Calculated properties

According to r2SCAN, Ba₆Ni₂₅S₂₇ [Pm3̄m] has a shear modulus of elasticity of 21 GPa and an elastic modulus of 57 GPa.